DFT results

crystal  system  functional  remark  energy barrier for moving the defect-free domain wall over the same wall area [eV]
nitrogen vacancy located in the (21$\bar{3}$0) 180° domain wall of wurtzite-structure AlN  IDB*-type boundary kinked every 2½ cells, advancing by displacement of its kinks, defect in the +1 charge state, 123 Å² of wall per defect  PBEsol on r2SCAN+rVV10 geometries  not checked against measurements  1.397
substitutional gadolinium at the Zr site in the 180° polarization domain wall lying on (100) in Pca2_1 ZrO$_{2}$  with the tetragonal pattern reversed and the polar layers in register, charge -1, defect at (0, 0, 0) of the non-polar parent's cell, one defect per 51 Å² of wall, wall moving with oxygen crossing the cation plane  r2SCAN on r2SCAN+rVV10 geometries  not checked against measurements  0.071
V_O point defect at the 180° DW on (010) in o-Hf$_{0.5}$Zr$_{0.5}$O$_{2}$ (Pca2_1)  wall propagation by O passage through the cation plane, tetragonal mode flipped with zero polar-layer shift (local Pbca stacking), (001)-layered cations, defect charge +2, 3-fold O site at (0.25, 0.75, 0.25) of the nonpolar prototype cell, areal defect density 1/(53 Å²)  r2SCAN+rVV10  not checked against measurements  0.743
substitutional nitrogen at the O site in the 180° polarization domain wall lying on (010) in Pca2_1 HfO$_{2}$  tetragonal order reversed and polar layers in registry across the DW (local Pbca structure), defect charge -1, site (0.25, 0.75, 0.25) of the nonpolar reference cell, O site coordination 3, 1 defect/53 Å² of DW, DW propagation by O displacement across the cation plane  HSE06 on r2SCAN+rVV10 geometries  not checked against measurements  0.930
Y in place of Al paired with O in place of N at the 180° domain wall on (10-10) in wurtzite AlN  the zigzag inversion boundary IDB*, charge +1, defect at (0.333, 0.667, 0) and (0.333, 0.667, -0.5) of the non-polar parent's cell, one defect per 93 Å² of wall, wall moving held flat  r2SCAN+rVV10  not checked against measurements  3.109
Zr-for-Al substitution at the (21$\bar{3}$0) 180° domain wall of wurtzite-structure AlN  IDB*-type boundary kinked every 2½ cells, advancing by displacement of its kinks, defect in the +1 charge state, 82 Å² of wall per defect  r2SCAN+rVV10  not checked against measurements  1.025
substitutional lanthanum at the Hf site in the 180° polarization domain wall lying on (100) in Pca2_1 HfO$_{2}$  with the tetragonal pattern reversed and the polar layers in register, charge -1, defect at (0, 0, 0) of the non-polar parent's cell, one defect per 51 Å² of wall, wall moving with oxygen crossing the cation plane  r2SCAN+rVV10  not checked against measurements  0.097
substitutional Zn atom occupying the Li site at the (11$\bar{2}$0) wall between 180° domains in R3c LiNbO$_{3}$  Y wall, defect charge +1, fractional position (0.25, 0.25, 0.25) in the non-polar parent's rhombohedral cell, areal density one defect per 82 Å²  r2SCAN+rVV10  not checked against measurements  0.212
substitutional niobium at the Hf site in the 180° polarization domain wall lying on (010) in Pca2_1 HfO$_{2}$  opposite tetragonal-mode signs in the two domains, no polar-layer offset (locally Pbca), q = +1, defect at nonpolar parent coordinates (0, 0, 0), 53 Å² of DW per defect, DW motion with O crossing the cation plane  LDA on r2SCAN+rVV10 geometries  not checked against measurements  0.840
substitutional tantalum at the Hf site in the 180° polarization domain wall lying on (100) in Pca2_1 HfO$_{2}$  tetragonal mode preserved across the wall, polar layers in registry, charge state +1, defect at (0, 0, 0) in the nonpolar parent cell, one defect per 51 Å² of wall, wall motion with O remaining inside its cation tetrahedron  LDA on r2SCAN+rVV10 geometries  not checked against measurements; depends on the cell's width  0.316
substitutional silicon at the Zr site in the 180° polarization domain wall lying on (010) in Pca2_1 ZrO$_{2}$  tetragonal mode preserved across the wall, polar layers in registry, charge state 0, defect at (0, 0, 0) in the nonpolar parent cell, one defect per 54 Å² of wall, wall motion with O remaining inside its cation tetrahedron  r2SCAN+rVV10  not checked against measurements  0.096
substitutional scandium at the Zr site in the 180° polarization domain wall lying on (010) in Pca2_1 ZrO$_{2}$  tetragonal mode preserved across the wall, polar layers in registry, charge state -1, defect at (0, 0, 0) in the nonpolar parent cell, one defect per 54 Å² of wall, wall motion with O remaining inside its cation tetrahedron  r2SCAN+rVV10  not checked against measurements  0.096
Y in place of Hf paired with a vacancy of O at the 180° domain wall on (100) in polar orthorhombic (Pca21) HfO2  with the tetragonal pattern reversed and the polar layers in register, charge +1, defect at (0, 0, 0) and (-0.25, -0.25, 0.25) of the non-polar parent's cell, 3-fold O site, one defect per 51 Å² of wall, wall moving with oxygen crossing the cation plane  r2SCAN+rVV10  not checked against measurements  0.097
F in place of O at the 180° domain wall on (11-20) in R3c LiNbO3  the Y wall, charge +1, defect at (0.875, 0.25, 0.625) of the non-polar parent's rhombohedral cell, one defect per 82 Å² of wall  LDA on r2SCAN+rVV10 geometries  not checked against measurements  0.141
N in place of O at the 180° domain wall on (010) in polar orthorhombic (Pca21) Hf0.5Zr0.5O2  with the tetragonal pattern kept and the polar layers in register, cations ordered in planes that alternate along c, at -2% biaxial strain across the polar axis, charge -1, defect at (0.25, 0.75, 0.25) of the non-polar parent's cell, 3-fold O site, one defect per 53 Å² of wall, wall moving with oxygen staying in its cation tetrahedron  r2SCAN on r2SCAN+rVV10 geometries  not checked against measurements  0.078
Ga in place of Zn at the 180° domain wall on (11-20) in wurtzite ZnO  the armchair inversion boundary, charge +1, one defect per 116 Å² of wall, wall moving held flat  HSE06 on r2SCAN+rVV10 geometries  not checked against measurements  0.965
Hf-for-Al substitution at the (11$\bar{2}$0) 180° domain wall of wurtzite-structure AlN  a-plane (armchair) inversion domain boundary, q = +1, one defect in every 107 Å² of boundary, no bowing during motion  r2SCAN+rVV10  not checked against measurements  2.042
proton bound to O at the 180° domain wall on (11-20) in R3c LiNbO3  Y wall, defect charge +1, fractional position (0.25, 0.625, 0.875) in the non-polar parent's rhombohedral cell, areal density one defect per 82 Å²  LDA on r2SCAN+rVV10 geometries  not checked against measurements  0.141
Si substituting for Hf paired with an O vacancy at the 180° domain wall on (010) in polar orthorhombic (Pca2₁) HfO$_{2}$  wall propagation by O passage through the cation plane, tetragonal mode flipped with zero polar-layer shift (local Pbca stacking), total defect charge 0, sites (0, 0, 0) and (0.25, -0.25, -0.25) of the nonpolar prototype cell, 3-fold O site, areal pair density 1/(53 Å²)  HSE06 on r2SCAN+rVV10 geometries  not checked against measurements  0.930
Al substituting for Hf paired with an O vacancy at the 180° domain wall on (010) in polar orthorhombic (Pca2₁) Hf$_{0.5}$Zr$_{0.5}$O$_{2}$  unchanged tetragonal pattern, no offset of the polar layers, alternating (001) cation layers, defect complex of charge +1 at (0, 0, 0) and (0.25, -0.25, -0.25) in the nonpolar parent's unit cell, 3-coordinated O site, one complex per 53 Å² of domain wall, wall propagating by O shifts within the same cation tetrahedron  HSE06 on r2SCAN+rVV10 geometries  not checked against measurements  0.145
substitutional W atom occupying the Nb site at the (11$\bar{2}$0) wall between 180° domains in R3c LiNbO$_{3}$  Y wall, defect charge +1, fractional position (0.5, 0.5, 0.5) in the non-polar parent's rhombohedral cell, areal density one defect per 82 Å²  r2SCAN+rVV10  not checked against measurements  0.212
oxygen vacancy located in the (10$\bar{1}$0) 180° domain wall of wurtzite-structure ZnO  IDB*-type inversion domain wall (zigzag), defect in the +2 charge state, areal defect density 1/101 Å⁻², flat-wall migration  r2SCAN on r2SCAN+rVV10 geometries  not checked against measurements  1.477
Al substituting for Zr paired with an O vacancy at the 180° domain wall on (010) in polar orthorhombic (Pca2₁) ZrO$_{2}$  wall propagation by O passage through the cation plane, tetragonal mode flipped with zero polar-layer shift (local Pbca stacking), total defect charge +1, sites (0, 0, 0) and (-0.25, -0.25, 0.25) of the nonpolar prototype cell, 3-fold O site, areal pair density 1/(54 Å²)  PBEsol on r2SCAN+rVV10 geometries  not checked against measurements  0.650
interstitial proton attached to O at the 180° domain wall lying in the (010) plane of the polar o-phase (Pca2₁) of Hf$_{0.5}$Zr$_{0.5}$O$_{2}$  tetragonal distortion in phase across the boundary, polar layers not offset, cation planes alternating along the c axis, net charge +1, defect at nonpolar parent coordinates (0.25, 0.75, 0.25), O site of coordination number 3, 53 Å² of boundary per defect, boundary motion with O confined to its cation tetrahedron  LDA on r2SCAN+rVV10 geometries  not checked against measurements  0.080
Ga in place of Zr at the 180° domain wall on (010) in polar orthorhombic (Pca21) ZrO2  with the tetragonal pattern reversed and the polar layers in register, which is locally Pbca, charge -1, defect at (0, 0, 0) of the non-polar parent's cell, one defect per 54 Å² of wall, wall moving with oxygen crossing the cation plane  r2SCAN+rVV10  not checked against measurements  0.656
La substituting for Hf paired with an O vacancy at the 180° domain wall on (010) in polar orthorhombic (Pca2₁) Hf$_{0.5}$Zr$_{0.5}$O$_{2}$  wall propagation by O passage through the cation plane, tetragonal mode flipped with zero polar-layer shift (local Pbca stacking), (001)-layered cations, total defect charge +1, sites (0, 0, 0) and (0.25, -0.25, -0.25) of the nonpolar prototype cell, 3-fold O site, areal pair density 1/(53 Å²)  LDA on r2SCAN+rVV10 geometries  not checked against measurements  0.766
substitutional cerium at the Hf site in the 180° polarization domain wall lying on (100) in Pca2_1 HfO$_{2}$  tetragonal mode preserved across the wall, polar layers in registry, charge state 0, defect at (0, 0, 0) in the nonpolar parent cell, one defect per 51 Å² of wall, wall motion with O remaining inside its cation tetrahedron  r2SCAN+rVV10  not checked against measurements; depends on the cell's width  0.308
Ca-for-Ga substitution at the (10$\bar{1}$0) 180° domain wall of wurtzite-structure GaN  IDB*-type inversion domain wall (zigzag), defect in the -1 charge state, areal defect density 1/99 Å⁻², flat-wall migration  HSE06 on r2SCAN+rVV10 geometries  not checked against measurements  3.425
substitutional fluorine at the O site in the 180° polarization domain wall lying on (010) in Pca2_1 Hf$_{0.5}$Zr$_{0.5}$O$_{2}$  wall propagation by O passage through the cation plane, tetragonal mode flipped with zero polar-layer shift (local Pbca stacking), (001)-layered cations, defect charge +1, 3-fold O site at (0.25, 0.75, 0.25) of the nonpolar prototype cell, areal defect density 1/(53 Å²)  r2SCAN+rVV10  not checked against measurements  0.743
Ta in place of Ti at the 180° domain wall on (100) in tetragonal BaTiO3  with a and b clamped to SrTiO3, charge +1, defect at (0.5, 0.5, 0.5) of the non-polar parent's cell, one defect per 65 Å² of wall, wall moving held flat  LDA on r2SCAN+rVV10 geometries  not checked against measurements; may not be converged with the cell's length  0.350
Be-for-Ga substitution at the (10$\bar{1}$0) 180° domain wall of wurtzite-structure GaN  IDB*-type inversion domain wall (zigzag), defect in the -1 charge state, areal defect density 1/99 Å⁻², flat-wall migration  HSE06 on r2SCAN+rVV10 geometries  not checked against measurements  3.425
Y substituting for Zr paired with an O vacancy at the 180° domain wall on (010) in polar orthorhombic (Pca2₁) ZrO$_{2}$  wall propagation by O passage through the cation plane, tetragonal mode flipped with zero polar-layer shift (local Pbca stacking), total defect charge +1, sites (0, 0, 0) and (0.25, -0.25, 0.25) of the nonpolar prototype cell, 3-fold O site, areal pair density 1/(54 Å²)  LDA on r2SCAN+rVV10 geometries  not checked against measurements  0.690